Calculated properties

| Crystal | System | Method | Remark | Hf-177 isotropic HFCC [MHz] | ¹⁷⁷Hf dipolar HFC A<sub>dip</sub> (A∥ = A<sub>iso</sub> + 2A_dip) [MHz] |
|---|---|---|---|---|---|
| monoclinic HfO<sub>2</sub> | scandium on the hafnium site complexed with tantalum on the hafnium site, charge -1, spin 1/2, about C1 symmetry, nucleus: Hf with 7 O at 2.05 to 2.25 Å, 3.44 Å from the atom with the most spin | hybrid DFT (HSE06) | hardly checked against measurements for such a metal; the isotropic part lacks core polarization | 12.6 | 0.29 |